First-principles data

At the r2SCAN level, hexagonal Pd2CoZr6 (space group #189) shows a hyperbolic bandwidth of 0.00 eV and a mean imaginary part of the interband dielectric function from 800 to 2500 nm of 59. According to r2SCAN, rhombohedral Au4Mg2CaSr (space group #166) has a hyperbolic bandwidth of 0.00 eV and a mean imaginary part of the interband dielectric function from 800 to 2500 nm of 22. At the r2SCAN level, tetragonal In2ScSr (space group #123) shows a hyperbolic bandwidth of 0.00 eV and a mean imaginary part of the interband dielectric function from 800 to 2500 nm of 22. According to r2SCAN, CsOsIrP2 (space group I-4m2) has a hyperbolic bandwidth of 0.35 eV and a mean imaginary part of the interband dielectric function from 800 to 2500 nm of 3.3. According to r2SCAN, tetragonal In5PdSr (space group #123) has a hyperbolic bandwidth of 0.00 eV and a mean imaginary part of the interband dielectric function from 800 to 2500 nm of 50. At the r2SCAN+rVV10 level, monoclinic Bi2Pt2Te (space group #11) shows a hyperbolic bandwidth of 0.00 eV and a mean imaginary part of the interband dielectric function from 800 to 2500 nm of 46. At the r2SCAN level, hexagonal Pd8YBaB2 (space group #191) shows a hyperbolic bandwidth of 0.00 eV and a mean imaginary part of the interband dielectric function from 800 to 2500 nm of 41. At the r2SCAN level, orthorhombic SnPd2Mg2 (space group #71) shows a hyperbolic bandwidth of 0.00 eV and a mean imaginary part of the interband dielectric function from 800 to 2500 nm of 26. At the r2SCAN level, hexagonal Pt6Pd2LaCaB2 (space group #191) shows a hyperbolic bandwidth of 0.00 eV and a mean imaginary part of the interband dielectric function from 800 to 2500 nm of 42. According to r2SCAN, tetragonal Pd4SrAs3 (space group #123) has a hyperbolic bandwidth of 0.00 eV and a mean imaginary part of the interband dielectric function from 800 to 2500 nm of 23. According to r2SCAN, monoclinic Al11PdY (space group #12) has a hyperbolic bandwidth of 0.00 eV and a mean imaginary part of the interband dielectric function from 800 to 2500 nm of 88. According to r2SCAN, orthorhombic Ag3Y3La2 (space group #71) has a hyperbolic bandwidth of 0.00 eV and a mean imaginary part of the interband dielectric function from 800 to 2500 nm of 40. At the r2SCAN level, hexagonal HoB2 (holmium diboride) (space group #191) shows a hyperbolic bandwidth of 0.00 eV and a mean imaginary part of the interband dielectric function from 800 to 2500 nm of 1.3. At the r2SCAN level, tetragonal Ag3La4O4S4 (space group #121) shows a hyperbolic bandwidth of 0.10 eV and a mean imaginary part of the interband dielectric function from 800 to 2500 nm of 2.1. At the r2SCAN level, tetragonal Ga3Pd4Sr2Si (space group #115) shows a hyperbolic bandwidth of 0.00 eV and a mean imaginary part of the interband dielectric function from 800 to 2500 nm of 42. According to r2SCAN, hexagonal SnZr4C2S (space group #187) has a hyperbolic bandwidth of 0.00 eV and a mean imaginary part of the interband dielectric function from 800 to 2500 nm of 30.